{"compound": "LiNO₂", "space_group": "Imm2", "method": "WC", "remark": "doubtful: it includes the strain energy of another functional's geometry", "formation energy per atom [eV atom⁻¹]": -0.92, "experimental value": "LiNO2 (phase not stated): formation enthalpy = -372.4 kJ/mol (298 K)"}
{"compound": "Ti₄N₂PAs", "space_group": "P6̄m2", "method": "DFT-HSE06", "formation energy per atom [eV atom⁻¹]": -1.47}
{"compound": "YZn₅", "space_group": "P6/mmm", "method": "DFT-PBEsol", "formation energy per atom [eV atom⁻¹]": -0.31}
{"compound": "TaAu₂", "space_group": "P6/mmm", "method": "DFT-PBEsol", "formation energy per atom [eV atom⁻¹]": -0.11}
{"compound": "Ag₂TlGaSSe₃", "space_group": "P1", "method": "r2SCAN-L", "formation energy per atom [eV atom⁻¹]": -0.37}
{"compound": "MoZnAl₂", "space_group": "I4/mmm", "method": "DFT-r2SCAN", "formation energy per atom [eV atom⁻¹]": -0.30}
{"compound": "Nb₅TaSn₂", "space_group": "P4̄m2", "method": "r2SCAN+SOC", "formation energy per atom [eV atom⁻¹]": -0.21}
{"compound": "SrPbBr₃Cl", "space_group": "Pmm2", "method": "DFT-r2SCAN", "formation energy per atom [eV atom⁻¹]": -1.91}
{"compound": "Pb₂HfZrO₆", "space_group": "R3", "method": "DFT-PBEsol", "formation energy per atom [eV atom⁻¹]": -2.51}
{"compound": "Ga₅As₄Sb", "space_group": "R3m", "method": "PET-OMAD-S (machine-learned potential)", "formation energy per atom [eV atom⁻¹]": -0.26}
{"compound": "LaZrAu₂Ge₂", "space_group": "P3̄m1", "method": "SevenNet-0 (machine-learned potential)", "formation energy per atom [eV atom⁻¹]": -0.77}
{"compound": "ZrZn₂Ga", "space_group": "Fm3̄m", "method": "rev-vdW-DF2", "formation energy per atom [eV atom⁻¹]": -0.05}
{"compound": "TiMo2Nb3C3", "space_group": "R3", "method": "DFT-PBEsol", "formation energy per atom [eV atom⁻¹]": -0.48}
{"compound": "BaW₂Se₆", "space_group": "C2/m", "method": "DFT-r2SCAN", "formation energy per atom [eV atom⁻¹]": -0.75}
{"compound": "MgCdZn₂Te₂Se₂", "space_group": "C2", "method": "r2SCAN+D3(BJ)", "remark": "doubtful: it includes the strain energy of another functional's geometry", "formation energy per atom [eV atom⁻¹]": -0.78}
{"compound": "ZrPtAl", "space_group": "P6̄2m", "method": "DFT-PBEsol", "formation energy per atom [eV atom⁻¹]": -1.06}
{"compound": "SrHfPdAs₂", "space_group": "I4̄m2", "method": "DFT-PBEsol", "formation energy per atom [eV atom⁻¹]": -0.97}
{"compound": "Cu2CdSiSe2Te2", "space_group": "Fmm2", "method": "vdW-DF3-opt2", "formation energy per atom [eV atom⁻¹]": -0.21}
{"compound": "Li2ClBr", "space_group": "I-42d", "method": "DFT (LDA)", "remark": "doubtful: it includes the strain energy of another functional's geometry", "formation energy per atom [eV atom⁻¹]": -1.88}
{"compound": "Li2CaGeSe2S2", "space_group": "Fmm2", "method": "DFT-r2SCAN", "formation energy per atom [eV atom⁻¹]": -1.31}
{"compound": "Sc₄AuAg₃", "space_group": "P4/mmm", "method": "DFT-PBEsol", "formation energy per atom [eV atom⁻¹]": -0.44}
{"compound": "AgZn₂AlO₄", "space_group": "I4̄2m", "method": "DFT-HSE06", "formation energy per atom [eV atom⁻¹]": -1.71}
{"compound": "LaScZn₂", "space_group": "P4/mmm", "method": "r2SCAN+SOC", "formation energy per atom [eV atom⁻¹]": -0.35}
{"compound": "NbW₃Mo₆", "space_group": "Amm2", "method": "DFT-PBEsol", "remark": "doubtful: it relaxed to a cell whose proportions differ from the given one's by over 8%", "formation energy per atom [eV atom⁻¹]": -0.05}
{"compound": "PdPtZn10", "space_group": "C2/m", "method": "DFT-PBEsol", "formation energy per atom [eV atom⁻¹]": -0.24}
{"compound": "Ca₆Se₃Te₂S", "space_group": "C2/m", "method": "DFT-PBEsol", "formation energy per atom [eV atom⁻¹]": -1.92}
{"compound": "Ga2S2Se", "space_group": "Imm2", "method": "DFT (LDA)", "formation energy per atom [eV atom⁻¹]": -0.68}
{"compound": "BaNi₂Ga₂", "space_group": "I4/mmm", "method": "DFT-HSE06", "remark": "doubtful: it includes the strain energy of another functional's geometry", "formation energy per atom [eV atom⁻¹]": -0.25}
{"compound": "MgAg₂GeSe₄", "space_group": "I4̄2m", "method": "DFT (LDA)", "formation energy per atom [eV atom⁻¹]": -0.39}
{"compound": "Na₃PTe₄", "space_group": "I4̄3m", "method": "DFT-PBEsol", "formation energy per atom [eV atom⁻¹]": -0.47}
{"compound": "TiMoCN", "space_group": "P-6", "method": "DFT-PBEsol", "formation energy per atom [eV atom⁻¹]": -0.58}
{"compound": "Zr₂PdNi₃Al₂", "space_group": "P3m1", "method": "DFT-PBEsol", "formation energy per atom [eV atom⁻¹]": -0.68}